Simulation summary

rev-vdW-DF2 with HSE06 band edges predicts that the point defect Mg_{i} in C in #227 (with the pure elements as reservoirs) (remark: a lower state may be missing; not checked against measurements) has a defect formation enthalpy with the Fermi energy at midgap of 17.62 eV and an energetically most favorable charge state, Fermi level halfway between VBM and CBM of 1 e.
RPBE on rescaled rev-vdW-DF2 geometries predicts that the Sb_Ni defect 3.8 Å beneath the Si-terminated (111) surface of NiSi2 (remark: the same calculation in rev-vdW-DF2 missed its lab check on pure metals; metastable, as a structure with a displaced host atom lies lower) has an E_sub (Sb from SbH3(g) − 3/2 H2(g), Ni to FM bulk Ni) of 4.03 eV.
DFT (PBEsol) gives a 5-atom Ti cluster on bare Si(100), with buckled dimers (p(2×2)) (unreacted with the surface) (remark: the same calculation in r2SCAN+rVV10 missed its lab check; an atom lies within the surface; a larger cell may hold a lower, longer shape; rests on an intact structure that is metastable against reacting with the surface; the flat form isn't level) an energy of the heaped or upright form less the flat-lying form of 0.93 eV.
PBE0-D3(BJ) predicts that the gas-phase reaction Hf(MeCp)(OiPr)3 → Hf(MeCp)(OH)(OiPr)2 + propene (remark: not checked against measurements) has an enthalpy of activation at 298 K (one step) of 257.3 kJ/mol and a ΔS^‡ for one step at 298 K, 1 bar of 9 J/(mol K).
a collision-limit estimate on ωB97M-V//PBE0-D3(BJ) gives the gas-phase reaction AsI → As + I (remark: not checked against measurements) a log₁₀ of the upper-bound high-pressure-limit rate coefficient in s⁻¹ at 200 °C of -6.6, a log₁₀ of the upper-bound high-pressure-limit rate coefficient in s⁻¹ at 300 °C of -2.9 and a log₁₀ of the upper-bound high-pressure-limit rate coefficient in s⁻¹ at 400 °C of -0.4.
HSE06 on r2SCAN+rVV10 geometries predicts that Ti-doped polar orthorhombic ZrO2 (Pca2₁) with Ti on 6.25% of cation sites (clamped to the polar phase's (111) plane at +3% biaxial strain, in its own lowest orientation, one quasi-random Zr30Ti2O64 cell) (remark: not checked against measurements; the polar phase is strongly distorted; the best-oriented polar phase is strongly distorted) has an E_HOMO − E_HOMO(polar Pca2_1 film), anion-aligned of 0.00 eV and a CBM relative to the polar Pca21 film's CBM, anion-aligned of 0.00 eV.
HSE06 hybrid DFT gives monoclinic (P21/c) HfO2 with Y on 3.12% of the cation sites and Nb on 3.12% of the cation sites (stress-free, one quasi-random Hf30YNbO64 cell) (remark: not checked against measurements) a calculated band gap (counting any defect levels) of 4.58 eV.
CCSD(T)//ωB97X-D3(BJ) gives the gas-phase dissociative ionization e⁻ + MgH2 → MgH + H⁺ + 2 e⁻ (remark: not checked against measurements) a 0 K thermochemical threshold energy of 16.59 eV.
r2SCAN ΔSCF on r2SCAN+rVV10 geometries gives a surface N atom (bonded to 2 H, and to O of the adsorbate; 1.1 Å above the adsorbate-free surface's top heavy atom) beside reacted O3 (split into O2 (on Si) and H2NO (with NH2 from the slab, with no bond to the surface)) on β-Si3N4(0001) with 6.0 NH2 and 6.0 NH per nm² (coverage 0.67 per nm²) (remark: its lab check passed, but had no case like this; other products may be lower) a N 1s XPS shift due to initial-state effects, measured from the substrate's own peak of 4.16 eV.
rev-vdW-DF2 predicts that MoH2(cyclo[CCHCHCHCH])Cp adsorbed on Mo(321) (remark: some starts fell apart, so it may be short-lived) has a net Bader charge of the adsorbate of -2.43 e, a work-function difference between the surface with and without the adsorbate, one adsorbate per 1.67 nm² of -0.37 eV and a highest-frequency harmonic mode of the adsorbate of 3085 1/cm.
PBE0-D3(BJ)//ωB97X-D3(BJ) predicts that the gas-phase dissociative ionization e⁻ + Rh(acac)3 → Rh(acac)2⁺ + acac + 2 e⁻ (acac: acetylacetonato) (remark: not checked against measurements; a ground state's spin is unsure) has a 0 K thermochemical threshold energy of 10.20 eV.
r2SCAN molecular dynamics predicts that a primary As recoil in GaAs (gallium arsenide) in #216 (bonded to 4 Ga, 144-atom cell at 0 K, kicked along [1 0.08 0.09], 55° from pointing at a bonded neighbour, on a line that passes 1.5 Å from the Ga atom 4.5 Å ahead, one trajectory after a recoil of 14.3 eV) has an instantaneous KE of the primary recoil (t = 6.74 fs) of 13.41 eV, an instantaneous KE of the primary recoil (t = 8.66 fs) of 12.88 eV, an instantaneous KE of the primary recoil (t = 12.61 fs) of 11.63 eV, an instantaneous KE of the primary recoil (t = 18.97 fs) of 9.62 eV, an instantaneous KE of the primary recoil (t = 28.45 fs) of 7.61 eV and an instantaneous KE of the primary recoil (t = 41.79 fs) of 5.99 eV.
optB88-vdW//rev-vdW-DF2 gives CH3(ads) on hex. MoSi2(10-11) (Si-term.) (remark: the same calculation in rev-vdW-DF2 missed its lab check) an adsorption energy E_ads (negative = bound) of -2.43 eV and a formation energy w.r.t. CH4(g) + H2(g) of -0.02 eV.
r2SCAN with semicore states predicts that an O atom (bonded to 3 In and 1 Zn at 2.01 to 2.32 Å) in amorphous In-Ga-Zn-O (In:Ga:Zn = 5:1:6) (defect-free, quenched sample 4) (remark: such values missed their lab check; a learned potential made the glass) has an electric quadrupole coupling constant C_Q of the O-17 nucleus of 3.81 MHz.
HSE06 on r2SCAN geometries gives an O atom (bonded to 3 Ga; 3.32 Å from the defect) at an O vacancy holding one H (charge +1; as H on metal; the missing O was bonded to 2 Ga and 1 Zn; nearest metals Ga at 1.8 Å, Zn at 1.9 Å, Ga at 2.6 Å, Ga at 2.7 Å and Ga at 3.7 Å) in amorphous In-Ga-Zn-O (In:Ga:Zn = 2:1:1) (remark: such values missed their lab check; a learned potential made the glass) an electric quadrupole coupling constant C_Q of the O-17 nucleus of 6.12 MHz.
r2SCAN meta-GGA gives an O atom (bonded to 2 Ga and 1 Zn; 3.65 Å from the defect) at interstitial H (charge -1; as a hydroxyl; nearest metals Zn at 2.6 Å, Zn at 2.6 Å, Zn at 2.6 Å, Zn at 2.7 Å and Zn at 2.7 Å) in amorphous oxide of Ga and Zn in the atomic ratio 2:1 (remark: not checked against measurements; a learned potential made the glass; metals trap two of the electrons, and in HSE06 such forms are almost never as stable as charge +1; includes a lasting rearrangement of the glass; without the cell's charged background, about 0.2 eV higher per unit of positive charge; with the core hole its sign may differ) an initial-state oxygen 1s core-electron binding energy minus its mean value in the film without defects of 0.28 eV and a change in the atom's initial-state O 1s binding energy on introducing the defect of 0.09 eV.